According to ωB97M-V/SMD//B3LYP-D4 with no outer waters, [Ba(H$_3$SiO$_4$)(H$_2$O)$_7$]+ in water (dodecahedral, singlet, ligand bound by 1 OH, protonated at O ×2 and coordinated O; ligand, in any protonation state: silicate) has a Wiberg bond order from Ba to the ligand's OH of 0.03 and a Wiberg bond index (WBI) of the Ba–water bond of 0.04.